First-principles data

Compound, Symmetry, Theory, Result
rubidium indium diselenide (RbInSe₂), I-4m2, HSE06, computed smallest direct gap 2.04 eV
EuPdAs, P63/mmc, PBE, maximum atomic magnetic moment μ_max 6.64 μ_B; saturation magnetic polarisation Js 1.14 T; absolute spin polarisation at the Fermi level 83 %; energy gain of the FM state over the most stable alternative spin configuration 4 meV per magnetic atom
LiGd₂BeAl₂, C2/m, r2SCAN, formation energy -0.21 eV per atom
RbAg₂F₇, Ccce, "the learned potential PET-MAD, at its own relaxed structure and not DFT's", MLIP-relaxed volume 15.27 Å³ per atom; MLFF-predicted E_form after MLFF relaxation -1.534 eV per atom; energy relative to competing phases from a machine-learning potential at its own optimized geometries 83 meV per atom